Calculations on IrNi5 [Cmmm] (-1.5% biaxial strain in the (010) plane) with PBEsol+DMFT yield a long-time d-shell moment in the paramagnet (maximum over sites) of 0.222 Bohr magnetons, a maximum equal-time d-shell moment of 1.057 Bohr magnetons and a quasiparticle mass renormalization of 1.674.
With PBEsol+DMFT, we obtain for AuMnSc₂C [P4/mmm] (at 4 GPa) (remark: not the ground state) a long-time d-shell moment in the paramagnet (maximum over sites) of 2.543 Bohr magnetons and a maximum equal-time d-shell moment of 2.965 Bohr magnetons.
Calculations on InCrHf₂ [P4/mmm] (+0.8% uniaxial strain along [100]) with PBEsol+DMFT yield a long-time d-shell moment in the paramagnet (maximum over sites) of 0.350 Bohr magnetons, a maximum equal-time d-shell moment of 1.881 Bohr magnetons and a quasiparticle mass renormalization of 1.216.
Calculations on NaFeO3 [R-3c] (on the lattice of NaRuO3) with PBEsol+DMFT yield a long-time d-shell moment in the paramagnet (maximum over sites) of 2.949 Bohr magnetons and a maximum equal-time d-shell moment of 3.218 Bohr magnetons.
With PBEsol+DMFT, we obtain for CrMoV₂ [Fm3̄m] a long-time d-shell moment in the paramagnet (maximum over sites) of 0.316 Bohr magnetons, a maximum equal-time d-shell moment of 2.068 Bohr magnetons and a quasiparticle mass renormalization of 1.239.
With PBEsol+DMFT, we obtain for AlZn₂Mn₃ [Cmmm] a long-time d-shell moment in the paramagnet (maximum over sites) of 3.011 Bohr magnetons and a maximum equal-time d-shell moment of 3.266 Bohr magnetons.
With PBEsol+DMFT, we obtain for SrRuO3 [I4/mcm] (-0.5% biaxial strain in the (110) plane) a long-time d-shell moment in the paramagnet (maximum over sites) of 1.163 Bohr magnetons, a maximum equal-time d-shell moment of 1.831 Bohr magnetons and a quasiparticle mass renormalization of 2.489.
Calculations on Ti₄C₅ [I4/m] with PBEsol+DMFT yield a long-time d-shell moment in the paramagnet (maximum over sites) of 0.030 Bohr magnetons, a maximum equal-time d-shell moment of 1.475 Bohr magnetons and a quasiparticle mass renormalization of 1.022.
Calculations on rutile ruthenium dioxide (-0.75% biaxial strain in the (001) plane) with PBEsol+DMFT yield a long-time d-shell moment in the paramagnet (maximum over sites) of 0.619 Bohr magnetons, a maximum equal-time d-shell moment of 1.649 Bohr magnetons and a quasiparticle mass renormalization of 1.630.
With PBEsol+DMFT, we obtain for delafossite PdCoO2 [R-3m] a long-time d-shell moment in the paramagnet (maximum over sites) of 0.070 Bohr magnetons, a maximum equal-time d-shell moment of 1.029 Bohr magnetons and a quasiparticle mass renormalization of 1.229.
Calculations on Al₃AgFeMn [I4/mmm] with PBEsol+DMFT yield a long-time d-shell moment in the paramagnet (maximum over sites) of 1.937 Bohr magnetons, a maximum equal-time d-shell moment of 2.501 Bohr magnetons and a quasiparticle mass renormalization of 3.613.
With PBEsol+DMFT, we obtain for Ni₂LaGe [R3̄m] a long-time d-shell moment in the paramagnet (maximum over sites) of 0.069 Bohr magnetons, a maximum equal-time d-shell moment of 0.990 Bohr magnetons and a quasiparticle mass renormalization of 1.218.
Calculations on Co₄Ni₃Ge₂ [P3̄m1] with PBEsol+DMFT yield a long-time d-shell moment in the paramagnet (maximum over sites) of 0.733 Bohr magnetons, a maximum equal-time d-shell moment of 1.536 Bohr magnetons and a quasiparticle mass renormalization of 2.107.
With PBEsol+DMFT, we obtain for Ta3NbV2N6 [P-6] a long-time d-shell moment in the paramagnet (maximum over sites) of 0.161 Bohr magnetons, a maximum equal-time d-shell moment of 1.705 Bohr magnetons and a quasiparticle mass renormalization of 1.206.
With PBEsol+DMFT, we obtain for GaNiFeMn [F4̄3m] a long-time d-shell moment in the paramagnet (maximum over sites) of 3.157 Bohr magnetons and a maximum equal-time d-shell moment of 3.403 Bohr magnetons.
Calculations on GaTiZr₄ [P4/mmm] with PBEsol+DMFT yield a long-time d-shell moment in the paramagnet (maximum over sites) of 0.231 Bohr magnetons, a maximum equal-time d-shell moment of 1.664 Bohr magnetons and a quasiparticle mass renormalization of 1.059.
With PBEsol+DMFT, we obtain for B2 titanium aluminide a long-time d-shell moment in the paramagnet (maximum over sites) of 0.298 Bohr magnetons, a maximum equal-time d-shell moment of 1.663 Bohr magnetons and a quasiparticle mass renormalization of 1.260.
Calculations on TiIr [Cmcm] with PBEsol+DMFT yield a long-time d-shell moment in the paramagnet (maximum over sites) of 0.207 Bohr magnetons, a maximum equal-time d-shell moment of 1.591 Bohr magnetons and a quasiparticle mass renormalization of 1.142.
With PBEsol+DMFT, we obtain for Co₃YB₂ [P6/mmm] a long-time d-shell moment in the paramagnet (maximum over sites) of 0.134 Bohr magnetons, a maximum equal-time d-shell moment of 1.421 Bohr magnetons and a quasiparticle mass renormalization of 1.333.
With PBEsol+DMFT, we obtain for TiHf [Pmma] a long-time d-shell moment in the paramagnet (maximum over sites) of 0.140 Bohr magnetons, a maximum equal-time d-shell moment of 1.639 Bohr magnetons and a quasiparticle mass renormalization of 1.131.
With PBEsol+DMFT, we obtain for Fe₃VSe₄ [P4̄3m] a long-time d-shell moment in the paramagnet (maximum over sites) of 2.689 Bohr magnetons and a maximum equal-time d-shell moment of 2.843 Bohr magnetons.
Calculations on MnFeInGa [Pmmm] with PBEsol+DMFT yield a long-time d-shell moment in the paramagnet (maximum over sites) of 2.957 Bohr magnetons and a maximum equal-time d-shell moment of 3.237 Bohr magnetons.
Calculations on GaNi₂Co [P4/mmm] (-1% uniaxial strain along [001]) with PBEsol+DMFT yield a long-time d-shell moment in the paramagnet (maximum over sites) of 1.211 Bohr magnetons, a maximum equal-time d-shell moment of 1.683 Bohr magnetons and a quasiparticle mass renormalization of 3.220.
With PBEsol+DMFT, we obtain for V₂MoS₄Se₂ [P3̄m1] a long-time d-shell moment in the paramagnet (maximum over sites) of 0.570 Bohr magnetons, a maximum equal-time d-shell moment of 1.903 Bohr magnetons and a quasiparticle mass renormalization of 1.484.
Calculations on CaCo2Si2 [I4/mmm] with PBEsol+DMFT yield a long-time d-shell moment in the paramagnet (maximum over sites) of 0.065 Bohr magnetons, a maximum equal-time d-shell moment of 1.349 Bohr magnetons and a quasiparticle mass renormalization of 1.208.
Calculations on NiGa₂S₄ (nickel gallium sulfide) [C2/m] with PBEsol+DMFT yield a long-time d-shell moment in the paramagnet (maximum over sites) of 1.772 Bohr magnetons and a maximum equal-time d-shell moment of 1.848 Bohr magnetons.
Calculations on SnWTiHf [P4mm] with PBEsol+DMFT yield a long-time d-shell moment in the paramagnet (maximum over sites) of 0.130 Bohr magnetons, a maximum equal-time d-shell moment of 1.618 Bohr magnetons and a quasiparticle mass renormalization of 1.079.
With PBEsol+DMFT, we obtain for Al₂CoTi [P4/mmm] a long-time d-shell moment in the paramagnet (maximum over sites) of 0.445 Bohr magnetons, a maximum equal-time d-shell moment of 1.648 Bohr magnetons and a quasiparticle mass renormalization of 1.515.
Calculations on TiVCN [I4₁md] with PBEsol+DMFT yield a long-time d-shell moment in the paramagnet (maximum over sites) of 0.282 Bohr magnetons, a maximum equal-time d-shell moment of 1.766 Bohr magnetons and a quasiparticle mass renormalization of 1.298.
With PBEsol+DMFT, we obtain for VZrI₆ [P3̄1m] (remark: not the ground state) a long-time d-shell moment in the paramagnet (maximum over sites) of 3.002 Bohr magnetons and a maximum equal-time d-shell moment of 3.146 Bohr magnetons.
Calculations on NbYSi [P4/nmm] with PBEsol+DMFT yield a long-time d-shell moment in the paramagnet (maximum over sites) of 0.117 Bohr magnetons, a maximum equal-time d-shell moment of 1.728 Bohr magnetons and a quasiparticle mass renormalization of 1.033.
With PBEsol+DMFT, we obtain for Al₄Pt₂Co [R3̄m] (+1.2% biaxial strain in the (0001) plane) a long-time d-shell moment in the paramagnet (maximum over sites) of 0.093 Bohr magnetons, a maximum equal-time d-shell moment of 1.363 Bohr magnetons and a quasiparticle mass renormalization of 1.144.